Computed values

| formula | case | functional | remark | result |
|---|---|---|---|---|
| CsCl-type RuAl(110) roughened by a compact island of about half a monolayer of its own atoms | 101 Å² surface cell | PBEsol + Boltzmann transport | the same calculation in r2SCAN missed its lab check on pure metals | diffusivity of surface scattering, 1 - p (0 if perfectly specular) 0.749; direction-averaged (ρ − ρ_bulk)·d per surface of a thick film 8.14 μΩ cm nm; (ρ_film − ρ_0)·t/2 for a thick film with two identical surfaces, j ∥ [001] 4.22 μΩ cm nm; (ρ_film − ρ_0)·t/2 for a thick film with two identical surfaces, j ∥ [11̄0] 12.06 μΩ cm nm |
| Si-terminated MnP-type NiSi(001) roughened by 0.5 monolayer of its own atoms on random lattice sites | mean of 2 samples, cut with its top layer 0.59 Å above the next (Ni) layer, 103 Å² surface cell | PBEsol + Boltzmann transport | the same calculation in r2SCAN missed its lab check on pure metals; the bare face reconstructs in this cell | diffusivity of surface scattering, 1 - p (0 if perfectly specular) 0.637; direction-averaged (ρ − ρ_bulk)·d per surface of a thick film 11.05 μΩ cm nm; (ρ_film − ρ_0)·t/2 for a thick film with two identical surfaces, j ∥ [010] 15.54 μΩ cm nm; (ρ_film − ρ_0)·t/2 for a thick film with two identical surfaces, j ∥ [100] 6.54 μΩ cm nm |
| flat, adsorbate-free fcc Ir(110) surface | primitive surface cell | PBEsol with spin–orbit coupling + Boltzmann transport | the same calculation in r2SCAN missed its lab check | diffusivity of surface scattering, 1 - p (0 if perfectly specular) 0.445; direction-averaged (ρ − ρ_bulk)·d per surface of a thick film 3.27 μΩ cm nm; (ρ_film − ρ_0)·t/2 for a thick film with two identical surfaces, j ∥ [11̄0] 2.46 μΩ cm nm; (ρ_film − ρ_0)·t/2 for a thick film with two identical surfaces, j ∥ [001] 4.07 μΩ cm nm; non-specularity 1 − p of electron scattering, unrelaxed geometry (0 if specular) 0.443; excess resistivity × film thickness per surface, thick-film limit, assuming completely diffuse surface scattering 7.35 μΩ cm nm |
| bare CsCl-type NiAl(110) with an atomically flat surface | 93 Å² surface cell | r2SCAN + Boltzmann transport | this method missed its lab check on pure metals | diffusivity of surface scattering, 1 - p (0 if perfectly specular) 0.204; direction-averaged (ρ − ρ_bulk)·d per surface of a thick film 2.83 μΩ cm nm; (ρ_film − ρ_0)·t/2 for a thick film with two identical surfaces, j ∥ [001] 2.68 μΩ cm nm; (ρ_film − ρ_0)·t/2 for a thick film with two identical surfaces, j ∥ [11̄0] 2.97 μΩ cm nm; non-specularity 1 − p of electron scattering, unrelaxed geometry (0 if specular) 0.176; excess resistivity × film thickness per surface, thick-film limit, assuming completely diffuse surface scattering 13.84 μΩ cm nm |